Computed values

compound	space group	theory	result
MgHfAl	P3	DFT (r2SCAN)	V/N 19.5 Å³/atom
AgCu2PO4	P-1	r2SCAN+rVV10	V/N 11.7 Å³/atom
GaTaO2	Cmcm	DFT (r2SCAN)	V/N 14.4 Å³/atom
PbZrO3	Pbam	r2SCANh	E_f -2.72 eV/atom
InRuO4	P21212	DFT (r2SCAN)	computed direct band gap 0.39 eV
Sr5O3	R-3m	DFT (r2SCAN)	V/N 24.6 Å³/atom
Ni2Cu3	P4132	DFT (r2SCAN)	V/N 11.3 Å³/atom
RhPdZn2	Fm-3m	DFT (r2SCAN)	bulk modulus B0 181 GPa